{"compound": "α-cristobalite SiO2(101) with a single-silanol density of 4.9 nm⁻²", "system": "band of the O-H stretch of OH bonded to Ru and Si (one mode per cell) at the reacting site after the step O-Ru(C5H5)* + HCOOH → O-Ru(O2CH)* + CpH (earlier: RuCp2 binds at O-H and loses Cp as CpH), 1.6 nm² per periodic cell", "method": "r²SCAN+rVV10", "remark": "such values missed their lab check in r2SCAN+rVV10; the product may have lower forms", "harmonic frequency [cm⁻¹]": 3771, "anharmonic frequency (Morse estimate) [cm⁻¹]": 3583, "harmonic freq. (deuterated, H → D) [cm⁻¹]": 2745}